First-principles data

Formula & Space group & Case & Theory & Remark & Result \\
\hline
Ge15TaTe8Se8 & P1 & (-311) surface & r2SCAN meta-GGA & - & surface formation energy 0.1 J/m^2 \\
cubic Cu6 O8 Zn1 & Fm-3m, #225 & - & r2SCAN meta-GGA & - & shear modulus 36 GPa; Young modulus 99 GPa \\
monoclinic As3 Sn2 Zn1 & Cc, #9 & - & r2SCAN meta-GGA & - & formation enthalpy -0.1 eV per atom \\
Nowotny phase Nb5Si3N (21-31) & - & - & r2SCAN meta-GGA & - & surface formation energy 2.4 J/m^2 \\
Ca4Al6O12S & I-43m & (211) surface & r2SCAN meta-GGA & - & surface formation energy 1.4 J/m^2 \\
triclinic Al8 F48 Sc7 Ta1 & P-1, #2 & - & r2SCAN meta-GGA & the magnetic order is undecided & largest local moment 0.87 μB; J_s 0.03 T; ferromagnetic stabilization energy relative to the lowest competing magnetic order 0.0 meV per magnetic atom \\
orthorhombic Na2 O3 V1 & Pnma, #62 & - & HSE06 hybrid DFT & - & calculated electronic band gap 3.6 eV \\
ZnInGeAs3 & Cm & - & RPBE & −0.27 eV on another face & DFT-RPBE adsorption energy E_ads of H 0.21 eV \\
rhombohedral Ga1 Mg2 O6 Sb1 (10-14) & R3, #146 & - & r2SCAN meta-GGA & may be polar & surface formation energy 1.7 J/m^2 \\
cubic Hf3 N4 Sc1 & Pm-3m, #221 & interstitial F atom & r2SCAN meta-GGA & - & binding energy of an extra fluorine atom to the host lattice 0.11 eV; ΔV on adding one F atom 11.9 Å³; change in total magnetic moment of the cell on adding one F atom 0.00 μB \\
monoclinic As1 Se2 (001) & C2/m, #12 & - & r²SCAN+D4 & - & surface formation energy 0.2 J/m^2 \\
orthorhombic Al2 Ge1 N4 Zn1 (010) & Pmn21, #31 & - & r2SCAN meta-GGA & on (010), nearest to N and Zn & r2SCAN activation energy for dissociation of adsorbed H2 0.04 eV; transition-state (TS) energy for H2 splitting at the r2SCAN level -0.09 eV \\
monoclinic Ga4 O8 Sn1 & C2/m, #12 & interstitial Al atom & a hydrogen-like model (on r²SCAN's band mass) & a hydrogen-like estimate & donor transition level below the conduction band minimum 0.04 eV \\
cubic In2 Li1 Rh1 & Fm-3m, #225 & - & GGA-PBEsol & - & calculated density 8.50 g/cm³; total density of states (TDOS) at E_F 0.36 per eV per atom \\
monoclinic Al31 Bi16 Cr1 Sb16 & C2, #5 & - & r²SCAN+rVV10 & - & largest local moment 3.48 μB; J_s 0.00 T; ferromagnetic stabilization energy relative to the lowest competing magnetic order -2 meV per magnetic atom \\
rhombohedral Co5 Ta3 & R-3m, #166 & - & r2SCAN meta-GGA & - & shear modulus 95 GPa; Young modulus 249 GPa \\